Ta3W5 in Cmmm was studied in DFT-PBEsol, where its wavenumber of the lowest-lying optical phonon at the Brillouin zone centre (negative if imaginary) equals 143.2 cm⁻¹, its total EPC strength λ equals 0.192 and its electron MFP at room temperature equals 23.18 nm.
hexagonal Al₂CaO₄ in P6₃22, No. 182 was studied in DFT (r2SCAN), where its wavenumber of the lowest-lying optical phonon at the Brillouin zone centre (negative if imaginary) equals -174.7 cm⁻¹.
Within rigid-ion Morse (force field), tetragonal Cu₂BaO₂ in I4₁/amd, No. 141 (applied [100]–[001] shear of +4.5%) is found to have a wavenumber of the lowest-lying optical phonon at the Brillouin zone centre (negative if imaginary) of -40.65 cm⁻¹.
Within optPBE-vdW, tetragonal AlZn₃Pt₄ in I4/mmm, No. 139 is found to have a wavenumber of the lowest-lying optical phonon at the Brillouin zone centre (negative if imaginary) of 60.97 cm⁻¹.
trigonal Al₂RhNi in P3m1, No. 156 was studied in hybrid DFT (HSE06), where its wavenumber of the lowest-lying optical phonon at the Brillouin zone centre (negative if imaginary) equals 87.49 cm⁻¹.
Within bond-order (force field), wurtzite GaAs in P6₃mc, No. 186 (applied [0001]–[112̄0] shear of +4.5%) is found to have a wavenumber of the lowest-lying optical phonon at the Brillouin zone centre (negative if imaginary) of 92.77 cm⁻¹.
tetragonal Ag₂RuSc₃ in P4/mmm, No. 123 (+2% strain applied along the [001] axis) was studied in HSEsol, where its wavenumber of the lowest-lying optical phonon at the Brillouin zone centre (negative if imaginary) equals 78.10 cm⁻¹.
Within DFT (r2SCAN), orthorhombic Al₃N₂P in Imm2, No. 44 ((001) plane strained biaxially by +1.6%) is found to have a wavenumber of the lowest-lying optical phonon at the Brillouin zone centre (negative if imaginary) of 205.0 cm⁻¹.
Within rVV10, HfSn3S3Se5 in P3m1 is found to have a wavenumber of the lowest-lying optical phonon at the Brillouin zone centre (negative if imaginary) of 14.64 cm⁻¹.
orthorhombic PbGe₅ in Imm2, No. 44 was studied in DFT (LDA), where its wavenumber of the lowest-lying optical phonon at the Brillouin zone centre (negative if imaginary) equals 51.01 cm⁻¹.
ZrAlSe in P4/nmm was studied in DFT (r2SCAN), where its wavenumber of the lowest-lying optical phonon at the Brillouin zone centre (negative if imaginary) equals 98.86 cm⁻¹.
2H-GaCuO₂ in P6₃/mmc, No. 194 was studied in DFT (r2SCAN), where its wavenumber of the lowest-lying optical phonon at the Brillouin zone centre (negative if imaginary) equals 53.37 cm⁻¹, its directionally averaged lattice thermal conductivity κ_L at room temperature equals 30.66 W/m-K, its phonon thermal conductivity along the c-axis at room temperature equals 46.00 W/m-K and its isotopically pure lattice thermal conductivity κ_pure at room temperature, averaged over x, y and z equals 31.21 W/m-K.